Computed values

- an O vacancy near the interface of amorphous Al2O3 on β-Ga2O3(-201), 6.0 Å into the β-Ga2O3 from interface 2, at a site bonded to 4 Ga: HSE06 (remark: one site in one model; this method missed its lab check) isotropic hyperfine coupling constant A_iso of the 69Ga nucleus with the most spin density, charge state +1 922.7 MHz
- oxygen vacancy with incorporated hydrogen near the interface between amorphous Al2O3 and the amorphous InGaZnO4 beneath it, depth in a-InGaZnO4 = 2.4 Å, relative to interface 1: HSE06 (remark: one site in one model; the passivant doesn't stay bonded at the defect; its depth differs with its charge; this method missed its lab check) isotropic hyperfine coupling constant A_iso of the 69Ga nucleus with the most spin density, charge state +2 3743.2 MHz
- near-interface V_N, SiO2 on the polar faces of GaN, interface 1: Ga-polar GaN(0001) against SiO2, site 1.3 Å into GaN with 4 Ga neighbours: HSE06 (remark: one site in one model; the defect moves or rebonds away from this site; this method missed its lab check) isotropic hyperfine coupling constant A_iso of the 69Ga nucleus with the most spin density, charge state +2 4463.6 MHz
- H interstitial near Si3N4 on both polar faces of Al0.25Ga0.75N, z = 5.8 Å into the Al0.25Ga0.75N from interface 2, Al0.25Ga0.75N N face (000-1) against Si3N4, coordination 1 N (q = +1) and 3 Al (q = -1): HSE06 (remark: one site in one model; the H stays a proton, with its electrons on the stack's own atoms; this method missed its lab check) isotropic hyperfine coupling constant A_iso of the 69Ga nucleus with the most spin density, charge state 0 2146.5 MHz
- hydrogen interstitial near the heterointerface of an amorphous SiO2 film on amorphous InGaZnO4, depth of 1.9 Å in amorphous InGaZnO4 from interface 2, 1 O neighbor(s) in charge state +1, 1 O neighbor(s) in charge state -1: HSE06 (remark: one site in one model; the H stays a proton, with its electrons on the stack's own atoms; this method missed its lab check) isotropic hyperfine coupling constant A_iso of the 69Ga nucleus with the most spin density, charge state 0 1535.9 MHz
- an N vacancy near the interface of Si3N4 on the polar faces of GaN, 3.3 Å into the GaN from interface 2, the N face, (000-1), of GaN against Si3N4, at a site bonded to 4 Ga: HSE06 (remark: one site in one model; this method missed its lab check) isotropic hyperfine coupling constant A_iso of the 69Ga nucleus with the most spin density, charge state 0 1886.9 MHz
- V_O near the Al2O3/Al0.25Ga0.75N(0001) interface, 0.8 Å inside the amorphous Al2O3 from interface 1, where it meets the Ga face (0001) of Al0.25Ga0.75N, site with bonds to 2 Al and 1 Ga: HSE06 (remark: one site in one model; this method missed its lab check) isotropic hyperfine coupling constant A_iso of the 69Ga nucleus with the most spin density, charge state +1 1523.0 MHz
- oxygen vacancy with incorporated hydrogen near the interface between amorphous Al2O3 and the amorphous InGa3Zn2O8 beneath it, depth in a-InGa3Zn2O8 = 0.3 Å, relative to interface 1: HSE06 (remark: one site in one model; the passivant doesn't stay bonded at the defect; its depth differs with its charge; this method missed its lab check) isotropic hyperfine coupling constant A_iso of the 69Ga nucleus with the most spin density, charge state +2 886.2 MHz